{"formula": "Hf3Zn11", "sg": "No. 71", "xc": "r²SCAN", "R at λ = 450 nm [%]": 44, "R at λ = 550 nm [%]": 52, "R at λ = 633 nm [%]": 52, "R at λ = 650 nm [%]": 52}
{"formula": "TiW2", "sg": "I4/mmm", "xc": "r²SCAN", "resistivity × MFP, worst axis [×10⁻¹⁶ Ω m²]": 13.7}
{"formula": "Ni2Rh3Pt3", "sg": "Pmmm", "xc": "r²SCAN", "resistivity × MFP, worst axis [×10⁻¹⁶ Ω m²]": 7.10, "charge-current spin polarization P_j [%]": 11}
{"formula": "Rb3NaPu2Se6", "sg": "No. 12", "xc": "r2SCAN+rVV10", "electron band mass [mₑ]": 20.00}
{"formula": "Li2CePmSe4", "sg": "P2/m", "xc": "HSE06", "remark": "4f levels left out", "calculated direct band gap [eV]": 2.34}
{"formula": "Cu2AgZn2Al2", "sg": "No. 12", "xc": "r²SCAN", "calculated band-gap energy [eV]": 0.00}
{"formula": "Cs3Hg2PdF9", "sg": "P-3m1", "xc": "r²SCAN", "electron DOS mass m_de [mₑ]": 0.46, "effective density of states in the conduction band at room temperature [per cm³]": 7.9e+18, "energy of the next same-spin conduction band above the lowest conduction band [eV]": 0.27, "hole effective mass m_p* [mₑ]": 1.1, "density-of-states mass m_d* for holes [mₑ]": 2.3, "N_v at room temperature [per cm³]": 8.8e+19}
{"formula": "CuCrHfSe4", "sg": "No. 74", "xc": "r²SCAN", "calculated band-gap energy [eV]": 0.26}